First-principles data

We ran PBE0-D3(BJ) on the gas-phase reaction Al(iPr-amd)I2 → AlHI2 + CH3CH(CH3)NC(CH3)NC(CH3)CH3 (iPr-amd: N,N'-diisopropylacetamidinate) (remark: the same calculation in ωB97M-V missed its lab check on main-group barriers; the saddle lies below the separated products; a bond opens before this saddle, over an unknown barrier) and found that its activation entropy at 298 K and 1 bar (one step) is -11 J/(mol K). We ran ωB97M-V//ωB97X-D3(BJ) on the reactant complex of the gas-phase ligand exchange TiHI3 + BH3 → TiH2I2 + BH2I (singlet) (remark: not checked against measurements) and found that its enthalpy at 298 K relative to the separated reactants is -185.7 kJ/mol.